clean molybdenum (110) versus OH-terminated amorphous SiO2 (4.1 OH/nm²), initial uptake of bis(cyclopentadienyl)dihydridomolybdenum after the inhibitor aniline (100 Pa; a layer with a one-molecule gap in each cell wherever it stays), precursor gas at 10 Pa | transition-state theory on rev-vdW-DF2//r2SCAN+rVV10 (no better than guessing on published processes) (remark: this method missed its lab check on sticking probabilities; first steps on ideal surfaces, not a film's selectivity; one patch of a glass that a learned potential made; the limits are for a further step that takes 1 s or no time; the slab has a lower form; this approach missed its lab check on selectivity; uptake on Mo(110) may be too high; uptake on SiO2 may be too high) | lower limit of log10 of the uptake rate on Mo(110) over that on SiO2 (150 °C): 4.5 | lower limit of log10 of the uptake rate on Mo(110) over that on SiO2 (250 °C): 4.5 | upper limit of log10 of the uptake rate on Mo(110) over that on SiO2 (150 °C): 7.5 | upper limit of log10 of the uptake rate on Mo(110) over that on SiO2 (250 °C): 6.9